* H interstitial in amorphous In-Sn-O (In:Sn = 5:1), independent structural model 3 with 155 atoms: DD-PBE0 (remark: a learned potential made the glass; the activation energy is too high, to judge by measurements on In-Ga-Zn oxides) long-range migration barrier from the deepest site (charge +1) 1.43 eV
* H interstitial in amorphous Sn-Zn-O (Sn:Zn = 1:1), independent structural model 6 with 155 atoms: HSE06 (relaxed in HSE06) (remark: a learned potential made the glass; the activation energy is too high, to judge by measurements on In-Ga-Zn oxides) long-range migration barrier from the deepest site (charge +1) 1.23 eV
* H interstitial in amorphous In-Hf-O (In:Hf = 5:1), independent structural model 5 with 155 atoms: HISS (remark: a learned potential made the glass; the activation energy is too high, to judge by measurements on In-Ga-Zn oxides) long-range migration barrier from the deepest site (charge +1) 1.27 eV
* O-vacancy defect in a-In-Ga-Zn-O of metal composition In:Ga:Zn = 1:1:2 (atomic), independent structural model 4 with 162 atoms: DFT-r2SCAN (remark: a learned potential made the glass; not checked against measurements; corrected for the glass's own relaxation) long-range migration barrier from the deepest site (charge +2) 1.26 eV
* H interstitial in amorphous In-Ge-O (In:Ge = 5:1), independent structural model 6 with 155 atoms: HISS (remark: a learned potential made the glass; the activation energy is too high, to judge by measurements on In-Ga-Zn oxides) long-range migration barrier from the deepest site (charge +1) 1.28 eV